Calculations on Os on Ga's site in InGaZnO4 in P2/m (with its cations ordered, net spin 2 μB at charge +3 and 1 μB at charge +2) with DD-r2SCAN yield a charge-state transition level (3+/2+) referenced to the VBM of 1.58 eV and a charge-state transition level (3+/2+) under the CBM of 2.50 eV.

Calculations on Zn on Si's site in diamond cubic Si in Fd-3m (in its lowest form at each charge) with DD-r2SCAN (remark: the spin is unsure) yield a charge-state transition level (0/−) referenced to the VBM of 0.30 eV, a pressure coefficient of ε(0/-1) − E_V of -4 meV/GPa and a pressure dependence of the (0/-1) level depth below E_C, d(E_C − E_T)/dP of -13 meV/GPa. Experimentally, Si (Fd-3m) has a defect level above the valence band of 0.32 eV (for Zn, acceptor).

Calculations on a Mo-for-Si substitution in sinoite (Si2ON2) with DD-RSH-CAM (remark: less sure for a partly filled d or f shell; the host's gap may be too wide) yield a charge-state transition level (2+/+) referenced to the VBM of 1.55 eV, a charge-state transition level (2+/+) under the CBM of 6.55 eV, a charge-state transition level (+/0) referenced to the VBM of 2.97 eV, a charge-state transition level (+/0) under the CBM of 5.14 eV, a charge-state transition level (0/−) referenced to the VBM of 5.65 eV and a charge-state transition level (0/−) under the CBM of 2.45 eV.

Calculations on a Ta-for-Al substitution in zinc-blende AlP with r2SCAN with HSE06 band edges (remark: spin-orbit coupling matters here, and is left out; less sure for a partly filled d or f shell) yield a charge-state transition level (2+/+) referenced to the VBM of 0.80 eV, a charge-state transition level (2+/+) under the CBM of 1.48 eV, a charge-state transition level (+/0) referenced to the VBM of 1.38 eV and a charge-state transition level (+/0) under the CBM of 0.90 eV.

With r2SCAN with HSE06 band edges, we obtain for an interstitial As atom in magnesium oxide MgO (remark: a lower state may be missing; a charge may not be stable; an unsure finite-size correction; the carriers may be the host's own; the host's gap may be too narrow; the guest may have taken a host atom's site) a charge-state transition level (5+/3+) referenced to the VBM of 0.04 eV and a charge-state transition level (5+/3+) under the CBM of 6.50 eV.

With r2SCAN with HSE06 band edges, we obtain for an interstitial W atom in tetragonal ZrSiO4 in I41/amd, tetragonal (remark: a lower state may be missing; spin-orbit coupling matters here, and is left out; less sure for a partly filled d or f shell; the carriers may be the host's own; a charge may not be stable; the host's gap may be too narrow) a charge-state transition level (2−/4−) referenced to the VBM of 5.97 eV and a charge-state transition level (2−/4−) under the CBM of 0.48 eV.

Calculations on a B-for-N substitution in orthorhombic Si2CN4 in Aea2, orthorhombic (Wyckoff 8b site, 1-fold coordinated by C, mean neighbour distance 1.21 Å) with DD-RSH-CAM yield a charge-state transition level (2+/+) referenced to the VBM of 2.07 eV, a charge-state transition level (2+/+) under the CBM of 5.40 eV, a charge-state transition level (+/0) referenced to the VBM of 3.85 eV, a charge-state transition level (+/0) under the CBM of 3.62 eV, a charge-state transition level (0/−) referenced to the VBM of 4.80 eV and a charge-state transition level (0/−) under the CBM of 2.67 eV.

With G₀W₀@r2SCAN + r2SCAN relaxation energies, we obtain for C on Hf's site in HfO2 in Pca21 (remark: the host's gap may be too narrow; the carriers probably lie mostly on the host's atoms; not converged with the cell's size; not checked against measurements) a charge-state transition level (0/2−) referenced to the VBM of 4.31 eV.

Calculations on interstitial Ta in beta-Ga2O3 in C2/m with DD-RSH-CAM (remark: a lower state may be missing; spin-orbit coupling matters here, and is left out; less sure for a partly filled d or f shell; an unsure finite-size correction; the host's gap may be too wide; this method missed its lab check) yield a charge-state transition level (5+/3+) referenced to the VBM of 4.07 eV and a charge-state transition level (5+/3+) under the CBM of 1.67 eV.

Calculations on interstitial O in amorphous In-Ga-Zn oxide (In:Ga:Zn = 2:1:3) (mean over sites) with r2SCAN (remark: a learned potential made the glass; not checked against measurements, and a related check on crystals missed) yield a charge-state transition level (0/2−) referenced to the VBM of 0.45 eV.

With dielectric-dependent range-separated hybrid r2SCAN, we obtain for Co-for-Mo substitution in a freestanding 2H-phase MoS2 monolayer (remark: such values missed their lab check) a charge-state transition level (0/−) referenced to the VBM of 1.68 eV, a charge-state transition level (0/−) under the CBM of 1.07 eV, an ε(0/-1) − E_vac of -4.98 eV, a charge-state transition level (−/2−) referenced to the VBM of 2.63 eV, a charge-state transition level (−/2−) under the CBM of 0.12 eV and an ε(-1/-2) − E_vac of -4.03 eV.

With HSE06, we obtain for a pair made of the O self-interstitial and a C-for-Si substitution in low quartz (SiO2) (ground-state structure at each charge state q) (remark: not checked against measurements) a charge-state transition level (+/0) referenced to the VBM of 1.75 eV, a pressure coefficient of ε(+1/0) − E_V of -1 meV/GPa and a pressure dependence of the (+1/0) level depth below E_C, d(E_C − E_T)/dP of 106 meV/GPa.

With HSE06, we obtain for a B-for-Zn substitution in zinc telluride ZnTe (remark: spin-orbit coupling matters here, and is left out; this method missed its lab check) a charge-state transition level (+/−) referenced to the VBM of 1.80 eV and a charge-state transition level (+/−) under the CBM of 0.52 eV.

With HSE06, we obtain for an As-for-O substitution in normal spinel MgAl2O4 (remark: a charge may not be stable; the host's gap may be too narrow; not checked against measurements) a charge-state transition level (3+/2+) referenced to the VBM of 2.56 eV, a charge-state transition level (3+/2+) under the CBM of 4.62 eV, a charge-state transition level (2+/+) referenced to the VBM of 2.62 eV and a charge-state transition level (2+/+) under the CBM of 4.56 eV.

With r2SCAN with HSE06 band edges, we obtain for a H-for-O substitution in monoclinic hafnium zirconium oxide HfZrO4 in P21, monoclinic (ordered alloy, Wyckoff position 2a, neighbors: 2 Zr + 1 Hf + 1 O, mean distance 2.21 Å) (remark: the carriers may be the host's own; a charge may not be stable; the host's gap may be too narrow; the carriers probably lie mostly on the host's atoms; this method missed its lab check) a charge-state transition level (+/0) referenced to the VBM of 4.83 eV, a charge-state transition level (+/0) under the CBM of 0.87 eV, a charge-state transition level (0/−) referenced to the VBM of 4.84 eV and a charge-state transition level (0/−) under the CBM of 0.87 eV.

Calculations on a Zn-for-Pb substitution in rhombohedral lead zirconium titanium oxide Pb2ZrTiO6 in R3m, rhombohedral (site 3a, first coordination shell 9 × O, average site–O distance 2.77 Å) with DD-RSH-CAM (remark: the carriers may be the host's own; a charge may not be stable) yield a charge-state transition level (0/2−) referenced to the VBM of 3.68 eV and a charge-state transition level (0/2−) under the CBM of 0.71 eV.

Calculations on a K-for-Ga substitution in gallium nitride GaN (ground-state structure at each charge state q) with HSE06 (remark: the spin is unsure; not checked against measurements) yield a charge-state transition level (0/−) referenced to the VBM of 1.19 eV, a pressure coefficient of ε(0/-1) − E_V of -1 meV/GPa and a pressure dependence of the (0/-1) level depth below E_C, d(E_C − E_T)/dP of 39 meV/GPa.

With rev-vdW-DF2, we obtain for the in-layer Se interstitial defect in free-standing ML 1T-PtSe2 (remark: the same atoms are lower as another defect; such values missed their lab check) a charge-state transition level (2+/+) referenced to the VBM of -0.66 eV, a charge-state transition level (2+/+) under the CBM of 1.96 eV, an ε(+2/+1) − E_vac of -6.52 eV, a charge-state transition level (+/0) referenced to the VBM of 0.08 eV, a charge-state transition level (+/0) under the CBM of 1.22 eV and an ε(+1/0) − E_vac of -5.78 eV.

Calculations on a pair made of a C monovacancy and a F-for-C substitution in 4H-SiC (ground-state structure at each charge state q) with r2SCAN (remark: not checked against measurements) yield a charge-state transition level (0/−) referenced to the VBM of 1.86 eV, a pressure coefficient of ε(0/-1) − E_V of 0 meV/GPa and a pressure dependence of the (0/-1) level depth below E_C, d(E_C − E_T)/dP of 2 meV/GPa.

Calculations on a Ru-for-Ti substitution in tetragonal PbTiO3 with HSE06 (remark: less sure for a partly filled d or f shell; the host's gap is unsure) yield a charge-state transition level (+/0) referenced to the VBM of 1.11 eV, a charge-state transition level (+/0) under the CBM of 2.04 eV, a charge-state transition level (0/−) referenced to the VBM of 1.96 eV, a charge-state transition level (0/−) under the CBM of 1.18 eV, a charge-state transition level (−/2−) referenced to the VBM of 2.30 eV and a charge-state transition level (−/2−) under the CBM of 0.84 eV.

With DD-r2SCAN, we obtain for a La-for-Ca substitution in fluorite CaF2 (ground-state structure at each charge state q) (remark: not checked against measurements) a charge-state transition level (+/0) referenced to the VBM of 11.01 eV, a pressure coefficient of ε(+1/0) − E_V of 16 meV/GPa and a pressure dependence of the (+1/0) level depth below E_C, d(E_C − E_T)/dP of 55 meV/GPa.

Calculations on Ta-for-W substitution in a freestanding 2H-phase WTe2 monolayer with dielectric-dependent range-separated hybrid r2SCAN (remark: depends on the cell's size; a charge is only barely stable; such values missed their lab check) yield a charge-state transition level (+/0) referenced to the VBM of 0.08 eV, a charge-state transition level (+/0) under the CBM of 1.83 eV and an ε(+1/0) − E_vac of -5.13 eV.

With r2SCAN with HSE06 band edges, we obtain for a Sn-for-Y substitution in orthorhombic YF3 in Pnma, orthorhombic (remark: the carriers may be the host's own; a charge may not be stable; the host's gap may be too narrow; this method missed its lab check) a charge-state transition level (−/2−) referenced to the VBM of 9.25 eV, a charge-state transition level (−/2−) under the CBM of 1.00 eV, a charge-state transition level (2−/3−) referenced to the VBM of 9.53 eV and a charge-state transition level (2−/3−) under the CBM of 0.72 eV.

With r2SCAN+rVV10 with HSE06 band edges + a hydrogenic model with r2SCAN's band mass, we obtain for an As-for-Sn substitution in alpha-SnO (remark: an unsure finite-size correction; this method missed its lab check) a charge-state transition level (+/0) referenced to the VBM of 0.26 eV and a charge-state transition level (+/0) under the CBM of 0.01 eV.

Calculations on a Rh-for-La substitution in hexagonal La2O3 with r2SCAN with HSE06 band edges (remark: less sure for a partly filled d or f shell; r2SCAN misplaces the host's 4f levels; the host's gap may be too narrow) yield a charge-state transition level (3+/2+) referenced to the VBM of 1.05 eV, a charge-state transition level (3+/2+) under the CBM of 4.23 eV, a charge-state transition level (0/−) referenced to the VBM of 2.34 eV, a charge-state transition level (0/−) under the CBM of 2.95 eV, a charge-state transition level (−/2−) referenced to the VBM of 2.91 eV and a charge-state transition level (−/2−) under the CBM of 2.37 eV.

With HISS, we obtain for an Ir-for-Ga substitution in CuAu-I ordered InGaAs2 (total spin moment of 0 μB in the +2 charge state and 1 μB in the +1 charge state) (remark: this method missed its lab check) a charge-state transition level (2+/+) referenced to the VBM of 0.05 eV and a charge-state transition level (2+/+) under the CBM of 0.90 eV.

Calculations on nitrogen substituting for oxygen in amorphous indium zinc oxide with In:Zn = 1:5 (on a fourfold-coordinated O site with Zn (2.02, 2.04, 2.05 Å) and In (2.30 Å) neighbors in the pristine host) with r2SCAN (remark: a learned potential made the glass; not checked against measurements, and a related check on crystals missed; one site in one model) yield a charge-state transition level (+/−) referenced to the VBM of 0.51 eV.

Calculations on an interstitial N atom in corundum (Al2O3) with r2SCAN with HSE06 band edges (remark: a lower state may be missing; the host's gap may be too narrow) yield a charge-state transition level (+/0) referenced to the VBM of 2.43 eV, a charge-state transition level (+/0) under the CBM of 5.68 eV, a charge-state transition level (0/−) referenced to the VBM of 3.95 eV and a charge-state transition level (0/−) under the CBM of 4.16 eV.

Calculations on Ga on Ti's site in anatase TiO2 in I41/amd with G₀W₀@r2SCAN + r2SCAN relaxation energies (remark: the host's gap is unsure; the carriers probably lie mostly on the host's atoms; not converged with the cell's size; not checked against measurements) yield a charge-state transition level (3+/2+) referenced to the VBM of 0.90 eV.

With rev-vdW-DF2, we obtain for Cl on S's site beside Cl on S's site in the same plane in free-standing monolayer 2H-WS2 (remark: such values missed their lab check) a charge-state transition level (0/−) referenced to the VBM of 1.90 eV, a charge-state transition level (0/−) under the CBM of -0.04 eV and an ε(0/-1) − E_vac of -4.03 eV.

With HSE06 + a hydrogenic model with r2SCAN's band mass, we obtain for an interstitial Zn atom in indium arsenide InAs (remark: a lower state may be missing; spin-orbit coupling matters here, and is left out; this method missed its lab check) a charge-state transition level (2+/+) referenced to the VBM of 0.42 eV, a charge-state transition level (2+/+) under the CBM of 0.01 eV, a charge-state transition level (+/0) referenced to the VBM of 0.43 eV and a charge-state transition level (+/0) under the CBM of 0.00 eV.

Calculations on a vacancy of Se in free-standing monolayer SnSe (puckered) with r2SCAN+rVV10 (remark: an unsure charge correction; such values missed their lab check) yield a charge-state transition level (2+/+) referenced to the VBM of 0.18 eV, a charge-state transition level (2+/+) under the CBM of 1.21 eV, an ε(+2/+1) − E_vac of -4.48 eV, a charge-state transition level (0/2−) referenced to the VBM of 1.02 eV, a charge-state transition level (0/2−) under the CBM of 0.37 eV and an ε(0/-2) − E_vac of -3.64 eV.